Computed values

r²SCAN run on orthorhombic TiSi2 in #70, C54 phase, b < a < c setting, under hydrostatic tension finished: strain energy (at 0.8% mean linear strain) = 3.6 meV/atom, strain energy (at 2% mean linear strain) = 21.5 meV/atom, strain energy (at 4% mean linear strain) = 80.3 meV/atom, strain energy (at 6% mean linear strain) = 168.6 meV/atom, strain energy (at 8% mean linear strain) = 279.9 meV/atom
ωB97M-V//ωB97X-D3(BJ) run on the gas-phase dissociative electron attachment e⁻ + PdMe2(PMe3) → PdMe2⁻ + PMe3 (remark: not checked against measurements) finished: thermochemical threshold energy at 0 K = 0.40 eV
r2SCAN with half a core hole run on amorphous In-Ga-Zn-O (In:Ga:Zn = 2:3:1), O atom (neighbours Ga at 1.88 Å (which has 5 O), Ga at 1.89 Å (4 O), Zn at 2.10 Å (4 O), Zn at 2.12 Å (6 O)), pristine structure from quench run 1, 1 eV line broadening, absolute energy scale set by the measured peak of ZnO (remark: such values missed their lab check; a learned potential made the glass) finished: onset of the O K-edge absorption (where the cross-section reaches 0.25 Mb) = 532.50 eV, centroid of the O K-edge absorption (over 528 to 548 eV) = 539.25 eV, peak energy of the O K-edge absorption (1st of 4 peaks) = 534.9 eV, peak energy of the O K-edge absorption (2nd of 4 peaks) = 538.0 eV, peak energy of the O K-edge absorption (3rd of 4 peaks) = 540.8 eV, peak energy of the O K-edge absorption (4th of 4 peaks) = 544.9 eV
rev-vdW-DF2//r2SCAN+rVV10 run on ZrCl4 on GaN(10-10) capped by one F per surface Ga and one H per surface N, adsorbed as the whole molecule, 1.01 per square nanometre (remark: not checked against measurements; at best metastable, as a reacted form is lower in r2SCAN+rVV10) finished: adsorption energy (negative if bound) = -1.32 eV
harmonic transition-state theory on optB88-vdW//rev-vdW-DF2 run on reaction Ir(MeCp)(cod)* → Ir(MeCp)* + cod* on Ir(211) precovered with 7.7 O per nm², 1.82 nm² cell, cod: 1,5-cyclooctadiene (remark: the same calculation in rev-vdW-DF2 missed its lab check on clean surfaces' barriers; DFT didn't follow the whole path; may be too fast, as any rise to the separated fragments isn't counted) finished: log10 of the reaction probability per collision from the gas (300 °C, if the layer doesn't block it) = 0.0
PBEsol (partly with r2SCAN force constants) + T-matrix run on β-Si3N4, C_Si center, q = -2, C displaced from the lattice site after relaxation (remark: not checked against measurements; the defect's scattering is probably a little low; a charged defect's resonance can depend on the cell's size; this method makes the pure crystal's conductivity far too high) finished: lowest resonant phonon-scattering frequency (sharp or broad, from the scattering phase shifts) = 5.1 THz
LAK on r2SCAN geometries run on amorphous Ga-Zn oxide (Ga:Zn = 5:1), O atom (bonded to 3 Ga; 2.70 Å from the defect) at an O vacancy (charge +2; the missing O was bonded to 3 Ga; nearest metals Ga at 2.6 Å, Ga at 2.7 Å, Ga at 2.8 Å, Ga at 3.0 Å and Ga at 3.4 Å) (remark: such values missed their lab check; a learned potential made the glass) finished: quadrupole coupling C_Q of ¹⁷O = 4.38 MHz
r²SCAN run on wurtzite ZnO, Ag_Zn-Al_Zn associate, charge 0, C1 symmetry, atom: the defect's Al, with 4 O as neighbours finished: on-site force constant (stiffest axis, with all other atoms held) = 29.4 eV/Å², on-site force constant (middle axis, with all other atoms held) = 24.2 eV/Å², on-site force constant (softest axis, with all other atoms held) = 23.5 eV/Å²
rev-vdW-DF2 run on HCO adsorbed on Ru(0001) precovered with 1.9 chd per nm², 1.59 nm² cell, chd: 1,3-cyclohexadiene (remark: an adsorbed state may be short-lived) finished: net Bader charge on the adsorbate = -0.52 e, work function change on adsorption = 0.00 eV, highest harmonic wavenumber of the adsorbate = 2780 cm-1
RPBE//r2SCAN+rVV10 run on β-phase ZrF4(100) with a single added ZrF4 unit, reaction Zr(NH2)* + 3 F* → ZrF3(NH2)(g) at the added Zr atom (originally bonded to 6 F), 1.54 nm² supercell (remark: not checked against measurements) finished: desorption energy of the etch product = 0.24 eV
HISS run on Si-I, In_Si-Ni_i associate, total magnetization (μB): 1 for q = 0, 0 for q = -1, metastable minimum for q = 0 (remark: one vibration describes it poorly; such values missed their lab check) finished: Huang Rhys factor (charge 0, from the geometry of charge -1) = 35, effective phonon energy (charge 0, along the 0/-1 configuration coordinate) = 14 meV, Huang Rhys factor (charge -1, from the geometry of charge 0) = 44, effective phonon energy (charge -1, along the 0/-1 configuration coordinate) = 11 meV
LAK on r2SCAN geometries run on In2O3 (amorphous), O atom (bonded to 4 In; 3.89 Å from the defect) at interstitial H (charge +1; as a hydroxyl; nearest metals In at 2.6 Å, In at 2.6 Å, In at 2.6 Å, In at 2.7 Å and In at 2.8 Å) (remark: such values missed their lab check; a learned potential made the glass) finished: quadrupole coupling C_Q of ¹⁷O = 1.87 MHz
RPBE at r2SCAN's lattice run on ordered Hf0.5Zr0.5O2 in #7, Si_Hf-W_Hf associate, polar orthorhombic phase, Hf and Zr in alternate (001) planes, charge +2, C1 symmetry, local vibrational mode: the 2nd highest of 3 found about its light atoms, mainly a stretch of O-Si (remark: its lab check passed, but had no case like this) finished: harmonic wavenumber (96-site cell, one k-point) = 866 cm-1
LAK on r2SCAN geometries run on cubic SiC (3C, F-43m) with 3.12% of the carbon atoms replaced by beryllium (1.5×10²¹ cm⁻³), periodic dopant array, charge state q = 0, cell fixed to the undoped r2SCAN lattice, local symmetry -42m, no SOC (remark: not checked against measurements; another form is close in energy, and other methods may prefer it; the valence band edge is ill-defined) finished: shift on doping of the lowest level into which the valence band edge splits (majority spin) = -0.317 eV, spectral weight of the lowest level into which the valence band edge splits (majority spin) = 61 %, shift on doping of the second-lowest level into which the valence band edge splits (majority spin) = 0.783 eV, spectral weight of the second-lowest level into which the valence band edge splits (majority spin) = 36 %
optB86b-vdW on r2SCAN geometries run on hexagonal MoC in #187, Zr diffusion via vacancies, Mo-site substitutional–vacancy pair, vacancy also on the Mo site (remark: the same calculation in r2SCAN missed its lab check) finished: activation energy of diffusion at a fixed vacancy concentration = 2.61 eV
ωB97M-V//ωB97X-D3(BJ) run on the gas-phase protolysis MoCl5 + CH3CH2OH → Mo(CH3CH2O)Cl4 + HCl finished: Eckart tunneling factor at the highest transition state (100 °C) = 1, Eckart tunneling factor at the highest transition state (200 °C) = 1, Eckart tunneling factor at the highest transition state (300 °C) = 1, Eckart tunneling factor at the highest transition state (400 °C) = 1